Computed values

compound  system  functional  zero-point correction to ΔE_rxn, to the separated products [eV]
otherwise H-terminated Si(001)-(2×1)  reaction H* + Br* → HBr(g) (recombinative desorption) at neighbouring atoms of two dimers in one row (Si-H and Ge-Br), surface supercell of 2.36 nm²  r2SCAN+rVV10  -0.08